Simulation summary

scandium-doped HfO₂ in the polar Pca2_1 phase, Sc on 6.25% of cation sites with compensating V_O on 1.56% of O sites, single-domain (111) epitaxial film at +2% in-plane biaxial strain, single Hf₃₀Sc₂O₆₃ SQS, 1 ∥ long axis, 3 ∥ polarization defined relative to the fluorite phase | r2SCAN+rVV10 (remark: not checked against measurements) | piezoelectric constant e33: -1.24 C/m² | piezoelectric constant e31: -2.34 C/m² | piezoelectric constant e32: -1.60 C/m² | piezoelectric constant e15: -0.37 C/m² | piezoelectric constant e24: 0.63 C/m²
Mg and Hf co-doped wurtzite AlN (16.7% and 16.7% of cation sites, respectively), (0001) film, equibiaxial strain +1%, one SQS realization (Al₃₂Mg₈Hf₈N₄₈), single polarization domain | PBEsol (remark: not checked against measurements) | piezoelectric constant e33: 2.84 C/m² | piezoelectric constant e31: -0.68 C/m² | piezoelectric constant e15: -0.23 C/m² | piezoelectric constant e31,f of a clamped film: -2.54 C/m²
Mg and Ta co-doped wurtzite AlN (16.7% and 8.33% of cation sites, respectively), (0001) film, equibiaxial strain -3%, one SQS realization (Al₃₆Mg₈Ta₄N₄₈), single polarization domain | r2SCAN+rVV10 (remark: not checked against measurements) | piezoelectric constant e33: 1.14 C/m² | piezoelectric constant e31: -0.72 C/m² | piezoelectric constant e15: -0.50 C/m² | piezoelectric constant e31,f of a clamped film: -1.09 C/m²
erbium-doped HfO₂ in the polar Pca2_1 phase, Er on 6.25% of cation sites with compensating V_O on 1.56% of O sites, single-domain (001) epitaxial film at 0% in-plane biaxial strain, single Hf₃₀Er₂O₆₃ SQS, 1 ∥ long axis, 3 ∥ polarization defined relative to the fluorite phase | r2SCAN (remark: not checked against measurements) | piezoelectric constant e33: -1.20 C/m² | piezoelectric constant e31: -1.59 C/m² | piezoelectric constant e32: -1.37 C/m² | piezoelectric constant e15: -0.25 C/m² | piezoelectric constant e24: 0.59 C/m²
wurtzite AlN doped with 16.7% La on the cation sites, (0001) film, equibiaxial strain 0%, one SQS realization (Al₄₀La₈N₄₈), single polarization domain | r2SCAN+rVV10 (remark: not checked against measurements) | piezoelectric constant e33: 1.17 C/m² | piezoelectric constant e31: -0.59 C/m² | piezoelectric constant e15: -0.57 C/m² | piezoelectric constant e31,f of a clamped film: -0.98 C/m²
wurtzite AlN doped with 8.33% Sc on the cation sites, (0001) film, equibiaxial strain -3%, one SQS realization (Al₄₄Sc₄N₄₈), single polarization domain | PBEsol (remark: not checked against measurements) | piezoelectric constant e33: 1.15 C/m² | piezoelectric constant e31: -0.79 C/m² | piezoelectric constant e15: -0.55 C/m² | piezoelectric constant e31,f of a clamped film: -1.16 C/m²
wurtzite Ga0.75Sc0.25N with Lu on 8.33% of the cation sites, stress-free, one quasi-random Ga32Sc12Lu4N48 cell, single domain | r2SCAN (remark: not checked against measurements) | piezoelectric constant e33: 1.79 C/m² | piezoelectric constant e31: -0.53 C/m² | piezoelectric constant e15: -0.24 C/m² | piezoelectric constant e31,f of a clamped film: -1.46 C/m²
wurtzite-type Ga₀.₇₅Sc₀.₂₅N containing O at 6.25% of anion sites and charge-balancing cation vacancies at 2.08% of cation sites, fully relaxed, single Ga₃₅Sc₁₂N₄₅O₃ SQS, single domain | HSE06 (remark: not checked against measurements) | piezoelectric constant e33: 1.47 C/m² | piezoelectric constant e31: -0.56 C/m² | piezoelectric constant e15: -0.26 C/m² | piezoelectric constant e31,f of a clamped film: -1.22 C/m²
lanthanum-doped Hf₀.₅Zr₀.₅O₂ in the polar Pca2_1 phase, La on 6.25% of cation sites with compensating V_O on 1.56% of O sites, single-domain (111) epitaxial film at -2% in-plane biaxial strain, single Hf₁₅Zr₁₅La₂O₆₃ SQS, 1 ∥ long axis, 3 ∥ polarization defined relative to the fluorite phase | LDA (remark: not checked against measurements) | piezoelectric constant e33: -2.21 C/m² | piezoelectric constant e31: -0.81 C/m² | piezoelectric constant e32: -1.76 C/m² | piezoelectric constant e15: -0.18 C/m² | piezoelectric constant e24: 0.78 C/m²
wurtzite ZnO doped with 25% Be on the cation sites, (0001) film, equibiaxial strain -3%, one SQS realization (Zn₃₆Be₁₂O₄₈), single polarization domain | r2SCAN (remark: not checked against measurements; functionals disagree widely) | piezoelectric constant e33: 0.49 C/m²
wurtzite Zn0.67Mg0.33O with Y on 4.17% of the cation sites and compensating vacancies on 2.08% of the cation sites, stress-free, one quasi-random Zn29Mg16Y2O48 cell, single domain | HSE06 (remark: not checked against measurements) | piezoelectric constant e33: 1.54 C/m² | piezoelectric constant e31: -0.50 C/m² | piezoelectric constant e15: -0.36 C/m² | piezoelectric constant e31,f of a clamped film: -1.37 C/m²
wurtzite AlN with Zn on 4.17% of the cation sites and V on 2.08% of the cation sites, stress-free, one quasi-random Al45Zn2VN48 cell, single domain | PBEsol (remark: not checked against measurements) | piezoelectric constant e33: 1.59 C/m² | piezoelectric constant e31: -0.62 C/m² | piezoelectric constant e15: -0.32 C/m² | piezoelectric constant e31,f of a clamped film: -1.13 C/m²
wurtzite ZnO doped with 25% Cd on the cation sites, (0001) film, equibiaxial strain -2%, one SQS realization (Zn₃₆Cd₁₂O₄₈), single polarization domain | r2SCAN+rVV10 (remark: not checked against measurements) | piezoelectric constant e33: 1.19 C/m² | piezoelectric constant e31: -0.81 C/m² | piezoelectric constant e15: -0.64 C/m² | piezoelectric constant e31,f of a clamped film: -1.45 C/m²
lanthanum-doped ZrO₂ in the polar Pca2_1 phase, La on 12.5% of cation sites with compensating V_O on 3.12% of O sites, σ = 0, Zr₂₈La₄O₆₂ SQS (one configuration), monodomain, direction 1 = longest axis, direction 3 = +P defined from the fluorite structure | PBEsol (remark: not checked against measurements; the polar phase is strongly distorted; functionals disagree widely) | piezoelectric constant e33: -0.30 C/m²
lanthanum-doped HfO₂ in the polar Pca2_1 phase, La on 12.5% of cation sites with compensating V_O on 3.12% of O sites, σ = 0, Hf₂₈La₄O₆₂ SQS (one configuration), monodomain, direction 1 = longest axis, direction 3 = +P defined from the fluorite structure | r2SCAN+rVV10 (remark: not checked against measurements) | piezoelectric constant e33: -0.33 C/m² | piezoelectric constant e31: -0.89 C/m² | piezoelectric constant e32: -1.06 C/m² | piezoelectric constant e15: -0.01 C/m² | piezoelectric constant e24: 0.58 C/m²
gadolinium-doped Hf₀.₅Zr₀.₅O₂ in the polar Pca2_1 phase, Gd on 6.25% of cation sites with compensating V_O on 1.56% of O sites, single-domain (001) epitaxial film at -3% in-plane biaxial strain, single Hf₁₅Zr₁₅Gd₂O₆₃ SQS, 1 ∥ long axis, 3 ∥ polarization defined relative to the fluorite phase | r2SCAN (remark: not checked against measurements; functionals disagree widely) | piezoelectric constant e33: -0.53 C/m²
Pca21-phase ZrO₂ doped with 6.25% Al and 6.25% Ga (cation-site basis) and containing 3.12% compensating O vacancies (O-site basis), σ = 0, Zr₂₈Al₂Ga₂O₆₂ SQS (one configuration), monodomain, direction 1 = longest axis, direction 3 = +P defined from the fluorite structure | r2SCAN+rVV10 (remark: not checked against measurements; the polar phase is strongly distorted) | piezoelectric constant e33: -1.23 C/m² | piezoelectric constant e31: -0.67 C/m² | piezoelectric constant e32: -1.45 C/m² | piezoelectric constant e15: -0.10 C/m² | piezoelectric constant e24: 0.79 C/m²
wurtzite GaN doped with 8.33% Y on the cation sites, (0001) film, equibiaxial strain -2%, one SQS realization (Ga₄₄Y₄N₄₈), single polarization domain | LDA (remark: not checked against measurements) | piezoelectric constant e33: 0.81 C/m² | piezoelectric constant e31: -0.69 C/m² | piezoelectric constant e15: -0.46 C/m² | piezoelectric constant e31,f of a clamped film: -0.96 C/m²
wurtzite-structure AlN with an overall cation-site Sc fraction of 41.7% and the dopants filling adjacent cation layers along c in turn, Al₂₈Sc₂₀N₄₈ supercell, cell relaxed to zero stress, no domain walls | r2SCAN | piezoelectric constant e33: 1.65 C/m² | piezoelectric constant e31: -0.51 C/m² | piezoelectric constant e15: -0.32 C/m² | piezoelectric constant e31,f of a clamped film: -1.38 C/m²
wurtzite AlN with Zn on 12.5% of the cation sites and W on 4.17% of the cation sites, stress-free, one quasi-random Al40Zn6W2N48 cell, single domain | HSE06 (remark: not checked against measurements) | piezoelectric constant e33: 1.54 C/m² | piezoelectric constant e31: -0.55 C/m² | piezoelectric constant e15: -0.28 C/m² | piezoelectric constant e31,f of a clamped film: -1.07 C/m²
Zn and Hf co-doped wurtzite Al₀.₇₅Sc₀.₂₅N (4.17% and 4.17% of cation sites, respectively), fully relaxed, single Al₃₂Sc₁₂Hf₂Zn₂N₄₈ SQS, single domain | HSE06 (remark: not checked against measurements) | piezoelectric constant e33: 2.35 C/m² | piezoelectric constant e31: -0.69 C/m² | piezoelectric constant e15: -0.28 C/m² | piezoelectric constant e31,f of a clamped film: -2.04 C/m²
germanium-doped wurtzite Al₀.₆₇Sc₀.₃₃N (12.5% of the cation sites) with 4.17% compensating cation vacancies, fully relaxed, single Al₂₄Sc₁₆Ge₆N₄₈ SQS, single domain | HSE06 (remark: not checked against measurements) | piezoelectric constant e33: 2.27 C/m² | piezoelectric constant e31: -0.43 C/m² | piezoelectric constant e15: -0.24 C/m² | piezoelectric constant e31,f of a clamped film: -1.62 C/m²
hafnium-doped wurtzite Al₀.₇₅Sc₀.₂₅N (18.8% of the cation sites) with 6.25% compensating cation vacancies, fully relaxed, single Al₂₄Sc₁₂Hf₉N₄₈ SQS, single domain | r2SCAN+rVV10 (remark: not checked against measurements) | piezoelectric constant e33: 4.30 C/m² | piezoelectric constant e31: -0.76 C/m² | piezoelectric constant e15: -0.03 C/m² | piezoelectric constant e31,f of a clamped film: -4.44 C/m²
wurtzite GaN doped with 20.8% Sc on the cation sites, fully relaxed, single Ga₃₈Sc₁₀N₄₈ SQS, single domain | HSE06 (remark: not checked against measurements) | piezoelectric constant e33: 1.27 C/m² | piezoelectric constant e31: -0.47 C/m² | piezoelectric constant e15: -0.27 C/m² | piezoelectric constant e31,f of a clamped film: -0.97 C/m²